Computed values

Calculations on a freestanding (111)-oriented HfO2 thin film 6 cation layers thick, cut from the ferroelectric orthorhombic Pca2_1 phase (P ∥ c, 1×2 supercell of area 90 Å², 2 OH⁻/H⁺ adsorbate pairs on the +/− polar faces, 2 Al on Hf sites plus 1 V_O, dopants in the first cation layer at the + face) with PBEsol on r²SCAN+rVV10 geometries (remark: not checked against measurements; includes a lasting rearrangement of the host) yield an energy of solution with corundum consumed and monoclinic HfO2 released of 0.295 eV per Al.